Computed values

| crystal | symmetry | case | functional | remark | result |
|---|---|---|---|---|---|
| WS2 | - | substitutional selenium impurity at the sulfur site (Se_S) in a sheet, substitution level 1/24 | vdW-DF-cx | doubtful | electron affinity 3.92 eV |
| GeSn5N8 | Pm, no. 6 | - | PBEsol | doubtful: the gap is so narrow that the bands may be inverted | electron band mass 0.12 m0 |